Computed values

Crystal	Symmetry	System	Theory	Remark	Result
B1 manganous oxide	-	(0 0 1) surface plane, 4.3 Å film	GGA-PBEsol	not the ground state	avg. NN distance rNN 2.170 Å; extent of the slab's atomic coordinates along the surface normal 2.228 Å; minimum interatomic distance 2.170 Å
orthorhombic titanium monosilicide	Cmmm	(1 0 0) surface plane, 9.0 Å film	MACE-MPA-0 (machine-learned potential)	-	surface energy γ 1.80 J/m2